First-principles data

| compound | case | method | remark | result |
|---|---|---|---|---|
| gas-phase abstraction Al(CH3CH(CH3)O)(CH3)2 + NH2 → Al(CH3CH(CH3)O)(CH2)(CH3) + NH3 | - | transition-state theory with Eckart tunneling on r2SCAN-D4//ωB97X-D3(BJ) | overstated, as the saddle lies below the reactants | log10 k at 100 °C (high-pressure limit, k in cm³ molecule⁻¹ s⁻¹) -9.3; log10 k at 200 °C (high-pressure limit, k in cm³ molecule⁻¹ s⁻¹) -9.6; log10 k at 300 °C (high-pressure limit, k in cm³ molecule⁻¹ s⁻¹) -10.2; log10 k at 400 °C (high-pressure limit, k in cm³ molecule⁻¹ s⁻¹) -10.6 |
| the gas-phase protolysis SiClF(CH3)2 + HF → SiClF2CH3 + CH4 | - | transition-state theory with Eckart tunneling on PW6B95-D3(BJ)//ωB97X-D3(BJ) | the same calculation in ωB97M-V missed its lab check on rates | log10 k at 100 °C (high-pressure limit, k in cm³ molecule⁻¹ s⁻¹) -33.0; log10 k at 200 °C (high-pressure limit, k in cm³ molecule⁻¹ s⁻¹) -28.9; log10 k at 300 °C (high-pressure limit, k in cm³ molecule⁻¹ s⁻¹) -26.2; log10 k at 400 °C (high-pressure limit, k in cm³ molecule⁻¹ s⁻¹) -24.3 |
| the gas-phase oxidative addition Rh(hfac)(CO) + CH3OH → RhH(CH3O)(hfac)(CO) | hfac: hexafluoroacetylacetonate | transition-state theory with Eckart tunneling on PW6B95-D3(BJ)//ωB97X-D3(BJ) | the same calculation in ωB97M-V missed its lab check on rates; may be far slower at low pressure | log10 k at 100 °C (high-pressure limit, k in cm³ molecule⁻¹ s⁻¹) -17.3; log10 k at 200 °C (high-pressure limit, k in cm³ molecule⁻¹ s⁻¹) -16.9; log10 k at 300 °C (high-pressure limit, k in cm³ molecule⁻¹ s⁻¹) -16.5; log10 k at 400 °C (high-pressure limit, k in cm³ molecule⁻¹ s⁻¹) -16.2 |
| insertion NiCl$_2$(g) + SiF$_2$(g) → Ni(SiClF$_2$)Cl(g) | - | transition-state theory with Eckart tunneling on r2SCAN-D4//ωB97X-D3(BJ) | the same calculation in ωB97M-V missed its lab check on rates; in ωB97M-V at 300 °C it's limited by collisions, so only an upper bound; needs a change of spin, so may be far slower; overstated, as the saddle lies below the reactants; may be far slower at low pressure | log10 k (k in cm³ molecule⁻¹ s⁻¹, 100 °C, triplet path, high-pressure limit) -9.5; log10 k (k in cm³ molecule⁻¹ s⁻¹, 200 °C, triplet path, high-pressure limit) -9.4; log10 k (k in cm³ molecule⁻¹ s⁻¹, 300 °C, triplet path, high-pressure limit) -9.4; log10 k (k in cm³ molecule⁻¹ s⁻¹, 400 °C, triplet path, high-pressure limit) -9.3 |
| MeCpPtMe3 + TiCl$_4$ → MeCpPtMe2Cl + Ti(CH$_3$)Cl$_3$ exchange in the gas phase | - | transition-state theory with Eckart tunneling on PBE0-D3(BJ)//ωB97X-D3(BJ) | not checked against measurements | log10 k at 100 °C (high-pressure limit, k in cm³ molecule⁻¹ s⁻¹) -38.9; log10 k at 200 °C (high-pressure limit, k in cm³ molecule⁻¹ s⁻¹) -34.0; log10 k at 300 °C (high-pressure limit, k in cm³ molecule⁻¹ s⁻¹) -30.8; log10 k at 400 °C (high-pressure limit, k in cm³ molecule⁻¹ s⁻¹) -28.5 |
| the gas-phase abstraction ZrCl4 + GeH3 → ZrCl3 + GeH3Cl | - | transition-state theory with Eckart tunneling on CCSD(T)//ωB97X-D3(BJ) | not checked against measurements; its basis overbinds saddles with such heavy atoms, so the barrier is probably too low | log10 k at 100 °C (high-pressure limit, k in cm³ molecule⁻¹ s⁻¹) -20.8; log10 k at 200 °C (high-pressure limit, k in cm³ molecule⁻¹ s⁻¹) -19.2; log10 k at 300 °C (high-pressure limit, k in cm³ molecule⁻¹ s⁻¹) -18.1; log10 k at 400 °C (high-pressure limit, k in cm³ molecule⁻¹ s⁻¹) -17.3 |
| homogeneous gas-phase protolytic reaction between Rh(CH$_3$O)$_2$Cl and CH$_3$OH producing Rh(CH$_3$O)$_3$ and HCl | - | transition-state theory with Eckart tunneling on ωB97M-V//ωB97X-D3(BJ) | this method missed its lab check on rates | log10 k at 100 °C (high-pressure limit, k in cm³ molecule⁻¹ s⁻¹) -21.3; log10 k at 200 °C (high-pressure limit, k in cm³ molecule⁻¹ s⁻¹) -19.8; log10 k at 300 °C (high-pressure limit, k in cm³ molecule⁻¹ s⁻¹) -18.8; log10 k at 400 °C (high-pressure limit, k in cm³ molecule⁻¹ s⁻¹) -18.1 |
| gas-phase oxygen transfer Ir(acac)(cod) + N2O → IrO(acac)(cod) + N2 | acac: acetylacetonate, cod: 1,5-cyclooctadiene | transition-state theory with Eckart tunneling on r2SCAN-D4//ωB97X-D3(BJ) | the same calculation in ωB97M-V missed its lab check on rates; needs a change of spin, so may be far slower; strong spin-orbit coupling is left out; a far lower saddle may exist | log10 k (k in cm³ molecule⁻¹ s⁻¹, 100 °C, triplet path, high-pressure limit) -32.6; log10 k (k in cm³ molecule⁻¹ s⁻¹, 200 °C, triplet path, high-pressure limit) -28.4; log10 k (k in cm³ molecule⁻¹ s⁻¹, 300 °C, triplet path, high-pressure limit) -25.7; log10 k (k in cm³ molecule⁻¹ s⁻¹, 400 °C, triplet path, high-pressure limit) -23.7 |
| silyl-transfer reaction TaI$_5$ + Si$_2$Cl$_6$ → Ta(SiCl$_3$)I$_4$ + SiCl$_3$I in the gas phase | - | transition-state theory with Eckart tunneling on PBE0-D3(BJ)//ωB97X-D3(BJ) | not checked against measurements | log10 k at 100 °C (high-pressure limit, k in cm³ molecule⁻¹ s⁻¹) -40.0; log10 k at 200 °C (high-pressure limit, k in cm³ molecule⁻¹ s⁻¹) -35.0; log10 k at 300 °C (high-pressure limit, k in cm³ molecule⁻¹ s⁻¹) -31.7; log10 k at 400 °C (high-pressure limit, k in cm³ molecule⁻¹ s⁻¹) -29.4 |
| the gas-phase protolysis SiH2I2 + PH3 → PH2SiHI2 + H2 | - | transition-state theory with Eckart tunneling on ωB97M-V//ωB97X-D3(BJ) | this method missed its lab check on rates | log10 k at 100 °C (high-pressure limit, k in cm³ molecule⁻¹ s⁻¹) -45.0; log10 k at 200 °C (high-pressure limit, k in cm³ molecule⁻¹ s⁻¹) -38.7; log10 k at 300 °C (high-pressure limit, k in cm³ molecule⁻¹ s⁻¹) -34.3; log10 k at 400 °C (high-pressure limit, k in cm³ molecule⁻¹ s⁻¹) -31.2 |
| gas-phase ligand exchange Rh(Me-amd)(CO)2 + Al(CH3)3 → Rh(CH3)(CO)2 + Al(Me-amd)(CH3)2 | Me-amd: N,N'-dimethylacetamidinate | transition-state theory with Eckart tunneling on PW6B95-D3(BJ)//ωB97X-D3(BJ) | not checked against measurements; one step's saddle wasn't found in DFT; overstated, as the saddle lies below the reactants; the pair may be trapped as a complex | log10 k at 100 °C (high-pressure limit, k in cm³ molecule⁻¹ s⁻¹) -9.9; log10 k at 200 °C (high-pressure limit, k in cm³ molecule⁻¹ s⁻¹) -11.0; log10 k at 300 °C (high-pressure limit, k in cm³ molecule⁻¹ s⁻¹) -11.8; log10 k at 400 °C (high-pressure limit, k in cm³ molecule⁻¹ s⁻¹) -12.3 |
| the gas-phase oxidative addition Rh(hfac)(CO) + N2H4 → Rh(hfac)(NH2)2(CO) | hfac: hexafluoroacetylacetonate | transition-state theory with Eckart tunneling on ωB97M-V//ωB97X-D3(BJ) | this method missed its lab check on rates; spin-contaminated; may be far slower at low pressure; the pair may be trapped as a complex | log10 k at 100 °C (high-pressure limit, k in cm³ molecule⁻¹ s⁻¹) -20.1; log10 k at 200 °C (high-pressure limit, k in cm³ molecule⁻¹ s⁻¹) -19.0; log10 k at 300 °C (high-pressure limit, k in cm³ molecule⁻¹ s⁻¹) -18.2; log10 k at 400 °C (high-pressure limit, k in cm³ molecule⁻¹ s⁻¹) -17.5 |